First-principles data

Compound; Space group; System; Theory; Quadrupole coupling eQVzz/h of ⁶⁹Ga [MHz]; Net spin on the atom (in its Voronoi cell) [electrons]
GaN; -; complex formed by substitutional P on the N site and substitutional Mn on the Ga site, charge +2, spin 1, about C3v symmetry, nucleus: Ga with 4 N at 1.91 to 2.02 Å, 2.96 Å from the atom with the most spin, mean of 3 alike; DD-PBE0 on HSE06 geometries; 29.1; 0.009
beta-Ga2O3; C2/m, monoclinic; complex formed by substitutional Zr on the Ga site and substitutional Ca on the Ga site, charge +1, spin 1/2, on the Ga site with 6 O at a mean 2.00 Å and the Ga site with 6 O at a mean 2.00 Å, about C1 symmetry, nucleus: Ga with 4 O at 1.80 to 1.91 Å, 1.91 Å from the atom with the most spin; r²SCAN on HSE06 geometries; 32.7; -0.006